* the coincidence interface of W(110) with N-terminated TiN(111), matched at 14:13 surface cells, rotated by 0.8°, TiN strained by 0.8% and -2.2%: DFT (r2SCAN) (remark: not checked against measurements; an idealized interface; its electronic or magnetic state is unsure) work of cleaving inside the W, leaving its interfacial layer attached 6.65 J m⁻²